Compound  Space group  System  Theory  Adsorption energy of S by RPBE [eV]
CuAs  P63/mmc  (10-10) surface  RPBE  0.47
PdCu₃Sb₂  P4mm, no. 99  (001) surface plane, slab: large  RPBE  0.08